DFT-PBEsol run on AlInCu in Ima2 finished: atomic volume = 17 A^3/atom
DFT-r2SCAN run on Co₂MoTi₃ in P4/mmm finished: atomic volume = 14 A^3/atom
WC run on NbRb₂I₆ in Fm-3m finished: atomic volume = 40 A^3/atom
DFT-PBEsol run on Al₃Rh₈Mg₄Si in Pm-3m finished: atomic volume = 14 A^3/atom
r2SCAN+SOC run on Zr₁₂C₆As₂PSe₃ in P-62m finished: atomic volume = 16 A^3/atom
DFT-PBEsol run on MnNi4Si6 in I-42m finished: atomic volume = 13 A^3/atom
MACE-MPA-0 (machine-learned potential) run on Au₂Sr₂Ba₅ in P-3m1 finished: atomic volume = 52 A^3/atom
DFT-PBEsol run on Mg2Ge2SbAs2P in C2 finished: atomic volume = 25 A^3/atom
SevenNet-l3i5+D3(BJ) (machine-learned potential) run on PbLa₂I₂ in P-3m1 finished: atomic volume = 38 A^3/atom
SevenNet-0+D3(BJ) (machine-learned potential) run on RuTiPb₂O₆ in Pm finished: atomic volume = 14 A^3/atom
DFT-r2SCAN run on GaNb₂C in R-3m finished: atomic volume = 15 A^3/atom
rev-vdW-DF2 run on Al2TeSeS3 in Cm finished: atomic volume = 24 A^3/atom